Task: estimate the HSE06 result for a (101)-oriented tetragonal ThNCl surface (P4/nmm, No. 129) (film thickness 10.5 Å) (remark: doubtful: the cell's symmetry or starting geometry may have kept it from a lower structure).
Answer: γ$_{surf}$ 0.97 J m-2

Task: estimate the SevenNet-0 (machine-learned potential) result for the (100) surface of In3Al2PAs4 (Imm2) (4.1 Å film).
Answer: γ$_{surf}$ 0.41 J m-2

Q: What does r2SCAN give for a (110)-oriented monoclinic RbAuSeS$_{2}$ surface (C2/c, No. 15) (film thickness 10.9 Å)?
A: The γ$_{surf}$ is 0.16 J m-2.

Q: What does BLYP give for the (11-20) surface of Ir3Ni (P-6m2) (6.7 Å film) (remark: doubtful: it includes the strain energy of another functional's geometry)?
A: The γ$_{surf}$ is 2.42 J m-2.

Task: estimate the HSE06 result for a (100)-oriented triclinic Sr$_{7}$Ca$_{3}$ surface (P-1, No. 2) (film thickness 11.1 Å) (remark: doubtful: it includes the strain energy of another functional's geometry).
Answer: γ$_{surf}$ 0.42 J m-2

Q: What does r2SCAN give for a (100)-oriented monoclinic Hf$_{2}$Nb$_{3}$C$_{2}$N$_{3}$ surface (C2/m, No. 12) (film thickness 18.4 Å)?
A: The γ$_{surf}$ is 3.68 J m-2.

Task: estimate the PET-OMat-S (machine-learned potential) result for a (101)-oriented tetragonal CaLaCo$_{4}$Ge$_{4}$ surface (P4/mmm, No. 123) (film thickness 14.8 Å).
Answer: γ$_{surf}$ 1.31 J m-2

Task: estimate the r2SCAN result for a (11-20)-oriented hexagonal Hf$_{4}$AlC$_{2}$Te surface (P-6m2, No. 187) (film thickness 5.0 Å).
Answer: γ$_{surf}$ 1.94 J m-2

Q: What does WC give for a (11-20)-oriented hexagonal RbAuTe surface (P6$_{3}$/mmc, No. 194) (film thickness 9.4 Å) (remark: doubtful: it includes the strain energy of another functional's geometry)?
A: The γ$_{surf}$ is 0.25 J m-2.

Task: estimate the r2SCAN+D3(BJ)-ATM result for the (101) surface of Mg3Au2In (P4/mmm) (9.4 Å film) (remark: doubtful: it includes the strain energy of another functional's geometry).
Answer: γ$_{surf}$ 1.12 J m-2

Task: estimate the HSE06 result for a (111)-oriented antifluorite Mg$_{2}$C surface (film thickness 12.5 Å).
Answer: γ$_{surf}$ 0.95 J m-2

Task: estimate the PBEsol result for a (001)-oriented monoclinic Pb$_{2}$STe surface (C2/m, No. 12) (film thickness 7.2 Å).
Answer: γ$_{surf}$ 0.42 J m-2